{"formula": "tetragonal germanium dioxide", "case": "Ge vacancy complexed with Ge-site As (V_{Ge}–As_{Ge}), charge -2, spin 1/2, about C1 symmetry, nucleus: O with 2 Ge at 1.91 to 1.92 Å, with the most spin", "xc": "DFT-HSE06", "net p spin on the atom (in its PAW sphere) [electrons]": 0.717}
{"formula": "corundum (alumina)", "case": "Al-site Be (Be_{Al}), spin-polarized, total moment 2 μB at charge state +1 and 1 μB at charge state 0", "xc": "HISS", "remark": "such barriers missed their lab check, and real ones can be far lower", "classical capture barrier from the configuration-coordinate curves (hole capture at charge 0) [eV]": 0.01, "Marcus capture barrier (hole capture at charge 0) [eV]": 0.01}
{"formula": "4H-silicon carbide", "case": "C self-interstitial complexed with C-site S (C_{i}–S_{C}), C(h) site, total magnetization 0 μ_B (q = 0) and 1 μ_B (q = -1)", "xc": "DFT-HSE06", "remark": "it has rearranged away from the named sites; such barriers missed their lab check, and real ones can be far lower", "classical capture barrier from the configuration-coordinate curves (electron capture at charge 0) [eV]": 0.07}
{"formula": "fluorine-terminated Ge(001)-2×1 surface", "case": "reaction H2(g) + F* → H* + HF(g) (exchange with a surface group; the two bonds swap partners) at a surface Ge atom, A = 2.56 nm² per surface cell", "xc": "transition-state theory on RPBE//r²SCAN+rVV10", "remark": "not checked against measurements", "log10 of the rate of crossing the barrier in s⁻¹ (from the gas at 1 Torr, per free site, 300 °C)": -10.3, "log10 of the rate of crossing the barrier in s⁻¹ (from the gas at 1 Torr, per free site, 400 °C)": -8.2, "log10 of the rate of crossing the barrier in s⁻¹ (from the gas at 1 Torr, per free site, 500 °C)": -6.6}
{"formula": "Al3Ru2", "sg": "I4/mmm, No. 139", "case": "randomly placed interstitial N atoms, 6.0 for every 100 atomic sites of the perfect crystal", "xc": "DFT-PBEsol", "root-mean-square displacement of the atoms from their lattice sites [Å]": 0.13, "largest principal strain against the perfect crystal at equal volume (in any cell, uncertain by up to 2 points) [%]": 1.4, "mean number of Al neighbors of an interstitial": 2.1, "mean number of Ru neighbors of an interstitial": 3.8}
{"formula": "the gas-phase oxidative addition IrH(CO)3 + SiH2Cl2 → IrH(SiH2Cl)Cl(CO)3", "xc": "ωB97X-D3(BJ)", "reaction entropy at 298 K and 1 bar [J/(mol K)]": -171.4, "zero-point contribution to the reaction enthalpy [kJ/mol]": 7.0}
{"formula": "molecular N2 interstitial defect in amorphous InZnO (In/Zn = 1/2)", "case": "averaged over sites neighbouring voids", "xc": "r²SCAN + transition-state theory", "remark": "a learned potential made the glass; not checked against measurements; a lower hop is often missed; one hop doesn't show how mobile it is", "log10 of the lowest-barrier hop's rate per second (charge 0, N2 moves to another place, at 100 °C)": -9.3, "log10 of the lowest-barrier hop's rate per second (charge 0, N2 moves to another place, at 250 °C)": -2.9, "log10 of the lowest-barrier hop's rate per second (charge 0, N2 moves to another place, at 400 °C)": 0.7}
{"formula": "H_i near the a-La2O3/a-HfO2 interface", "case": "within amorphous La2O3, 0.7 Å off interface 1, attached to 1 O in charge state q = +1, to 1 Hf and 2 La in charge state q = -1", "xc": "TASK", "remark": "one site in one model; a metastable level in HSE06; its depth differs with its charge; the same calculation in HSE06 missed its lab check", "transition level above valence band of amorphous La2O3 (+1/0) [eV]": 4.05}